DFT results

Task: estimate the r2SCAN meta-GGA result for the (001) surface of AlPtCa (Pnma, No. 62) (Ca termination above Pt).
Answer: displacement of surface calcium atoms away from the middle of the slab 0.12 Å

Q: What does r2SCAN meta-GGA give for the (001) surface of IrSc3C4 (Immm, No. 71) (Sc termination above 2 C)?
A: The displacement of surface scandium atoms away from the middle of the slab is -0.13 Å.

Task: estimate the r2SCAN meta-GGA result for the (010) surface of SnHf2Y (Cmcm, No. 63) (Y termination above Sn).
Answer: displacement of surface yttrium atoms away from the middle of the slab -0.12 Å

Q: What does r2SCAN meta-GGA give for the (001) surface of CuGa2O10Se3 (Pmna, No. 53) (O termination above Se)?
A: The displacement of surface oxygen atoms away from the middle of the slab is -0.17 Å.

Q: What does r2SCAN meta-GGA give for the (011) surface of Zn4Ca2Sr (Immm, No. 71) (a half layer of Sr termination above Zn)?
A: The displacement of surface strontium atoms away from the middle of the slab is -0.14 Å.

Task: estimate the r2SCAN meta-GGA result for the (01-12) surface of Ag2Sr3 (R-3, No. 148) (a half layer of Sr termination above Sr and Ag).
Answer: displacement of surface strontium atoms away from the middle of the slab 0.06 Å

Q: What does r2SCAN+U give for the (10-1) surface of NiAg2SrF6 (P21/c, No. 14) (F termination above F, F and Ag)?
A: The displacement of surface fluorine atoms away from the middle of the slab is -0.43 Å.

Task: estimate the r2SCAN+rVV10 result for the (011) surface of CsTmZnTe3 (Cmcm) (ending in Zn over Te).
Answer: displacement of surface zinc atoms away from the middle of the slab -0.47 Å

Q: What does r2SCAN meta-GGA give for the (10-10) surface of TaTiBiO6 (P-31c, No. 163) (a half layer of Bi2O4 termination above TiTa)?
A: The displacement of surface oxygen atoms away from the middle of the slab is -0.09 Å and the displacement of surface bismuth atoms away from the middle of the slab is -0.15 Å.

Task: estimate the r2SCAN meta-GGA result for the (001) surface of tetragonal Nb3Si (Nb (out of NbSi) termination above Si (out of NbSi) and Nb).
Answer: displacement of surface niobium atoms away from the middle of the slab -0.33 Å

Q: What does r2SCAN meta-GGA give for the (001) surface of CoB (Pnma, No. 62) (CoB termination above CoB)?
A: The displacement of surface boron atoms away from the middle of the slab is -0.19 Å and the displacement of surface cobalt atoms away from the middle of the slab is -0.12 Å.

Q: What does r2SCAN+rVV10 give for the (0001) surface of NbBS (R-3m, No. 166) (S termination above Nb)?
A: The displacement of surface sulfur atoms away from the middle of the slab is 0.00 Å.

Task: estimate the r2SCAN meta-GGA result for the (010) surface of CrB-type NbB (Nb termination above B).
Answer: displacement of surface niobium atoms away from the middle of the slab -0.02 Å

Task: estimate the r2SCAN meta-GGA result for the (001) surface of VKP2S7 (C2, No. 5) (a half layer of K termination above S).
Answer: displacement of surface potassium atoms away from the middle of the slab -0.72 Å

Task: estimate the r2SCAN meta-GGA result for the (11-20) surface of ordered ZnSe0.5S0.5 (R3m, No. 160) (Zn2SeS termination above Zn2SeS).
Answer: displacement of surface selenium atoms away from the middle of the slab 0.28 Å and displacement of surface sulfur atoms away from the middle of the slab -0.01 Å

Q: What does r2SCAN+rVV10 give for the (100) surface of Sn2AgYSe4 (P2/m, No. 10) (a half layer of AgSn termination above 2 Se)?
A: The displacement of surface silver atoms away from the middle of the slab is -1.07 Å and the displacement of surface tin atoms away from the middle of the slab is -0.29 Å.